According to rev-vdW-DF2, a neutral Mo vacancy (site 2 of 2) in Mo2Ir3Rh3 [P-6m2] (24-atom cell, from the pure elements) (remark: doubtful: it includes the strain energy of another functional's geometry) has an energy of formation of 2.58 eV.
According to GGA-PBEsol, the (110) facet of La8Zn [I4/mmm] (7.5 Å film) has a surface energy σ of 0.83 J/m².
According to HISS, NbMoCr2C2 [P4mm] has a density of states N(E) averaged over approximately EF ± 0.4 eV of 0.443 states/eV per atom.
According to HSE06 hybrid DFT, the (100) facet of K2NiF4-type Ca2SiO4 (3.6 Å film) has an EA of 1.20 eV.
At the r2SCAN meta-GGA level, As substituting for Sb (site 1 of 3) in In8P5Sb3 [P1] (1 in 6) shows a calculated E_LUMO − E_HOMO of 0.000 eV.
At the BEEF-vdW level, a neutral Sn self-interstitial in PdNi2Sn4 [R-3m] (28-atom cell) shows a density of states N(E) averaged over approximately EF ± 0.4 eV of 0.365 states/eV per atom.
At the r2SCAN meta-GGA level, the (010) facet of Sr3Al2Ge2 [Immm] (12.0 Å film) shows a density of states N(E) averaged over approximately EF ± 0.2 eV of 0.385 states/eV per atom.
According to GGA-PBEsol, O substituting for N (site 2 of 3) in wurtzite-derived Zn3MoN4 (1 in 16) has a total magnetization of the cell of 0.914 μB and a maximum local spin moment of 0.302 μB.
According to GGA-PBEsol, a neutral O interstitial defect in ordered In0.625Ga0.375P [Cm] (32-atom cell, from the pure elements) has an energy of formation of -1.69 eV.
According to r2SCAN meta-GGA, La2Ru3RhSi2P2 [C2] has a density of states N(E) averaged over approximately EF ± 0.4 eV of 0.396 states/eV per atom and a formation energy referenced to the I4mm phases of LaRu2SiP and LaRh2SiP of -5.376 meV per atom.
According to r2SCAN meta-GGA, Ag substituting for Ni in Heusler MgNi2Sb (1 in 16) has a density of states N(E) averaged over approximately EF ± 0.4 eV of 0.429 states/eV per atom.
According to GGA-PBEsol, Al substituting for Cd in alpha-CdP2 (1 in 8) has a substitution energy E_sub of 0.35 eV.
At the SevenNet-0 (machine-learned potential) level, RuIr2Cu2Al4 [I-4m2] shows a V/N of 16.1 Å3/atom.
According to r2SCAN meta-GGA, P substituting for S (site 1 of 3) in a sheet of InAlS3 (1 in 24) (remark: doubtful) has an EA of 5.46 eV.
At the r2SCAN meta-GGA level, the (11-20) facet of MgPb3S4 [R-3m] (10.1 Å film) shows an E_vac − E_VBM of 4.65 eV.
At the r2SCAN meta-GGA level, BaZn3Ga [I4mm] shows a density of states N(E) averaged over approximately EF ± 0.4 eV of 0.519 states/eV per atom.